Calculated properties

A Br-for-O substitution (Br_{O}) in ordered Hf0.5Zr0.5O2 (Cmmm, #65) (on the 4g site with 1 Hf + 2 Zr neighbours at a mean 2.10 Å, with the pure elements as reservoirs) was studied in rev-vdW-DF2 with HSE06 band edges (remark: not converged with the cell's size; not checked against measurements), where its formation energy with Fermi level in mid gap equals 4.99 eV and its most stable charge with Fermi level in mid gap equals 1 e.
Cr on Al's site in alpha-Al2O3 (R-3c) (with the pure elements as reservoirs) was studied in DFT-HSE06 (remark: a hybrid suits this metal reservoir poorly; not checked against measurements), where its formation energy with Fermi level in mid gap equals 2.12 eV, its most stable charge with Fermi level in mid gap equals 0.00 e, its formation energy with Fermi level at valence band top (charge +2) equals 0.42 eV, its formation energy with Fermi level at valence band top (charge +1) equals 0.63 eV, its formation energy with Fermi level at valence band top (charge 0) equals 2.12 eV and its formation energy with Fermi level at valence band top (charge -1) equals 8.05 eV.
An Al-for-Ga substitution (Al_{Ga}) in GaN (with the pure elements as reservoirs) was studied in rev-vdW-DF2 with HSE06 band edges (remark: not checked against measurements), where its formation energy with Fermi level in mid gap equals -1.92 eV and its most stable charge with Fermi level in mid gap equals 0.00 e.
Within DFT-HSE06, a N-for-Se substitution (N_{Se}) in 2H-WSe2 (with the pure elements as reservoirs) (remark: not checked against measurements) is found to have a formation energy with Fermi level in mid gap of 1.22 eV, a most stable charge with Fermi level in mid gap of -1 e, a formation energy with Fermi level at valence band top (charge 0) of 1.51 eV and a formation energy with Fermi level at valence band top (charge -1) of 1.97 eV.
Within DFT-HSE06, an Al interstitial defect (Al_{i}) in WO3 (P2_1/c, #14) (with the pure elements as reservoirs) (remark: a lower state may be missing; not checked against measurements) is found to have a formation energy with Fermi level in mid gap of -6.53 eV, a most stable charge with Fermi level in mid gap of 3 e, a formation energy with Fermi level at valence band top (charge +3) of -11.18 eV and a formation energy with Fermi level at valence band top (charge +2) of -8.22 eV.
Within rev-vdW-DF2 with HSE06 band edges, a Si-for-Se substitution (Si_{Se}) in cristobalite-like GeSe2 (I-42d, #122) (with the pure elements as reservoirs) (remark: not checked against measurements) is found to have a formation energy with Fermi level in mid gap of 1.73 eV and a most stable charge with Fermi level in mid gap of 0.00 e.
B on Cu's site in Cu2O (Pn-3m) (with the pure elements as reservoirs) was studied in rev-vdW-DF2 with HSE06 band edges (remark: not checked against measurements), where its formation energy with Fermi level in mid gap equals 0.32 eV and its most stable charge with Fermi level in mid gap equals 0.00 e.
Within r2SCAN+rVV10 with HSE06 band edges, a C interstitial defect (C_{i}) in alpha-GeTe (with the pure elements as reservoirs) (remark: a lower state may be missing; not checked against measurements) is found to have a formation energy with Fermi level in mid gap of 2.85 eV and a most stable charge with Fermi level in mid gap of -2 e.
Within r2SCAN+rVV10 with HSE06 band edges, an I-for-S substitution (I_{S}) in 2H-MoS2 (with the pure elements as reservoirs) (remark: not converged with the cell's size; not checked against measurements) is found to have a formation energy with Fermi level in mid gap of 2.26 eV and a most stable charge with Fermi level in mid gap of 1 e.
Within r2SCAN+rVV10 with HSE06 band edges, Mg on Cd's site in wurtzite CdSe (P63mc) (with the pure elements as reservoirs) (remark: not checked against measurements) is found to have a formation energy with Fermi level in mid gap of -1.43 eV and a most stable charge with Fermi level in mid gap of 0.00 e.
A H-for-O substitution (H_{O}) in orthorhombic perovskite PbZrO3 (Pbam, #55) (on the 4g site with 2 Zr + 1 Pb neighbours at a mean 2.21 Å, with the pure elements as reservoirs) was studied in r2SCAN with HSE06 band edges (remark: not checked against measurements), where its formation energy with Fermi level in mid gap equals 3.66 eV and its most stable charge with Fermi level in mid gap equals 1 e.
A Ca-for-Zr substitution (Ca_{Zr}) in monoclinic ZrO2 (P2_1/c, #14) (with the pure elements as reservoirs) was studied in rev-vdW-DF2 with HSE06 band edges (remark: not checked against measurements), where its formation energy with Fermi level in mid gap equals 3.20 eV and its most stable charge with Fermi level in mid gap equals -2 e.
Within r2SCAN+rVV10 with HSE06 band edges, a Mg-for-Al substitution (Mg_{Al}) in AlSb (with the pure elements as reservoirs) (remark: not checked against measurements) is found to have a formation energy with Fermi level in mid gap of -0.05 eV and a most stable charge with Fermi level in mid gap of -1 e.
A Zn-for-Y substitution (Zn_{Y}) in YAl3N4 (Cm, #8) (an ordered alloy, with the pure elements as reservoirs) was studied in rev-vdW-DF2 with HSE06 band edges (remark: not checked against measurements), where its formation energy with Fermi level in mid gap equals 2.15 eV and its most stable charge with Fermi level in mid gap equals -1 e.
A Cl interstitial defect (Cl_{i}) in Al7BN8 (Cm, #8) (an ordered alloy, with the pure elements as reservoirs) was studied in r2SCAN with HSE06 band edges (remark: a lower state may be missing; the guest may have taken a host atom's site; not checked against measurements), where its formation energy with Fermi level in mid gap equals 3.07 eV and its most stable charge with Fermi level in mid gap equals 1 e.
Within r2SCAN with HSE06 band edges, Y on Si's site in ZrSiO4 (I41/amd) (with the pure elements as reservoirs) (remark: not converged with the cell's size; not checked against measurements) is found to have a formation energy with Fermi level in mid gap of 2.91 eV and a most stable charge with Fermi level in mid gap of -1 e.
Substitutional O (O_{Ge}) in Ge (with the pure elements as reservoirs) was studied in DFT-HSE06 (remark: an unsure finite-size correction; not checked against measurements), where its formation energy with Fermi level in mid gap equals 0.62 eV, its most stable charge with Fermi level in mid gap equals -1 e, its formation energy with Fermi level at valence band top (charge 0) equals 0.75 eV and its formation energy with Fermi level at valence band top (charge -1) equals 1.00 eV.
Within DFT-HSE06, a Mo interstitial defect (Mo_{i}) in Te-I (with the pure elements as reservoirs) (remark: an unsure finite-size correction; a lower state may be missing; a hybrid suits this metal reservoir poorly; not checked against measurements) is found to have a formation energy with Fermi level in mid gap of 1.98 eV, a most stable charge with Fermi level in mid gap of 0.00 e, a formation energy with Fermi level at valence band top (charge +2) of 1.38 eV, a formation energy with Fermi level at valence band top (charge +1) of 1.62 eV, a formation energy with Fermi level at valence band top (charge 0) of 1.98 eV and a formation energy with Fermi level at valence band top (charge -2) of 3.39 eV.
A Sb-for-C substitution (Sb_{C}) in 4H-SiC (on the 2b site with 4 Si neighbours at a mean 1.88 Å, with the pure elements as reservoirs) was studied in rev-vdW-DF2 with HSE06 band edges (remark: not converged with the cell's size; not checked against measurements), where its formation energy with Fermi level in mid gap equals 6.98 eV and its most stable charge with Fermi level in mid gap equals 1 e.
A Ga-for-Al substitution (Ga_{Al}) in ordered Sc0.125Al0.875N (Cm, #8) (an ordered alloy, on the 2a site with 4 N neighbours at a mean 1.91 Å, with the pure elements as reservoirs) was studied in r2SCAN with HSE06 band edges (remark: not checked against measurements), where its formation energy with Fermi level in mid gap equals 1.95 eV and its most stable charge with Fermi level in mid gap equals 0.00 e.
Within rev-vdW-DF2 with HSE06 band edges, Al on W's site in 2H-WS2 (P63/mmc) (with the pure elements as reservoirs) (remark: a lower state may be missing; not checked against measurements) is found to have a formation energy with Fermi level in mid gap of 2.50 eV and a most stable charge with Fermi level in mid gap of -1 e.
Interstitial Co in β-Ga2O3 (C2/m) (with the pure elements as reservoirs) was studied in DFT-HSE06 (remark: a lower state may be missing; a hybrid suits this metal reservoir poorly; not checked against measurements), where its formation energy with Fermi level in mid gap equals 0.62 eV, its most stable charge with Fermi level in mid gap equals 2 e, its formation energy with Fermi level at valence band top (charge +4) equals -5.00 eV, its formation energy with Fermi level at valence band top (charge +3) equals -4.79 eV, its formation energy with Fermi level at valence band top (charge +2) equals -3.60 eV and its formation energy with Fermi level at valence band top (charge +1) equals -0.48 eV.
Within DFT-HSE06, a Si interstitial defect (Si_{i}) in rhombohedral Sb2Te3 (with the pure elements as reservoirs) (remark: an unsure finite-size correction; a lower state may be missing; not checked against measurements) is found to have a formation energy with Fermi level in mid gap of 1.54 eV, a most stable charge with Fermi level in mid gap of 2 e and a formation energy with Fermi level at valence band top (charge +2) of 1.11 eV.
Within DFT-HSE06, a Zn interstitial defect (Zn_{i}) in B4C (Cm, #8) (with the pure elements as reservoirs) (remark: a lower state may be missing; not checked against measurements) is found to have a formation energy with Fermi level in mid gap of 5.57 eV, a most stable charge with Fermi level in mid gap of 2 e, a formation energy with Fermi level at valence band top (charge +2) of 1.77 eV, a formation energy with Fermi level at valence band top (charge 0) of 6.28 eV and a formation energy with Fermi level at valence band top (charge -2) of 12.51 eV.
Within rev-vdW-DF2 with HSE06 band edges, a Zn-for-Ti substitution (Zn_{Ti}) in tetragonal PbTiO3 (with the pure elements as reservoirs) (remark: not checked against measurements) is found to have a formation energy with Fermi level in mid gap of 5.38 eV and a most stable charge with Fermi level in mid gap of -2 e.
A Co-for-Zn substitution (Co_{Zn}) in ZnTe (with the pure elements as reservoirs) was studied in r2SCAN+rVV10 with HSE06 band edges (remark: not checked against measurements), where its formation energy with Fermi level in mid gap equals 1.14 eV and its most stable charge with Fermi level in mid gap equals 0.00 e.
A Nb-for-Mo substitution (Nb_{Mo}) in 2H-MoTe2 (with the pure elements as reservoirs) was studied in r2SCAN+rVV10 with HSE06 band edges (remark: not checked against measurements), where its formation energy with Fermi level in mid gap equals -0.86 eV and its most stable charge with Fermi level in mid gap equals -1 e.
Interstitial P in GeSi3 (P-4m2) (an ordered alloy, with the pure elements as reservoirs) was studied in r2SCAN with HSE06 band edges (remark: a lower state may be missing; not checked against measurements), where its formation energy with Fermi level in mid gap equals 3.23 eV and its most stable charge with Fermi level in mid gap equals 0.00 e.
Within DFT-HSE06, a C interstitial defect (C_{i}) in InN (with the pure elements as reservoirs) (remark: an unsure finite-size correction; a lower state may be missing; not checked against measurements) is found to have a formation energy with Fermi level in mid gap of 0.75 eV, a most stable charge with Fermi level in mid gap of 4 e and a formation energy with Fermi level at valence band top (charge +4) of -0.61 eV.
Within rev-vdW-DF2 with HSE06 band edges, interstitial K in B-Ta2O5 (C2/c) (with the pure elements as reservoirs) (remark: a lower state may be missing; not checked against measurements) is found to have a formation energy with Fermi level in mid gap of 0.03 eV and a most stable charge with Fermi level in mid gap of 1 e.
A Zr-for-Si substitution (Zr_{Si}) in zinc-blende Ge0.5Si0.5 (with the pure elements as reservoirs) was studied in DFT-HSE06 (remark: a hybrid suits this metal reservoir poorly; not checked against measurements), where its formation energy with Fermi level in mid gap equals 1.99 eV, its most stable charge with Fermi level in mid gap equals 0.00 e and its formation energy with Fermi level at valence band top (charge 0) equals 1.99 eV.
Within DFT-HSE06, a Se-for-Si substitution (Se_{Si}) in β-MoSi2 (with the pure elements as reservoirs) (remark: an unsure finite-size correction; not checked against measurements) is found to have a formation energy with Fermi level in mid gap of 3.37 eV, a most stable charge with Fermi level in mid gap of 2 e, a formation energy with Fermi level at valence band top (charge +2) of 2.83 eV, a formation energy with Fermi level at valence band top (charge +1) of 3.10 eV and a formation energy with Fermi level at valence band top (charge 0) of 3.38 eV.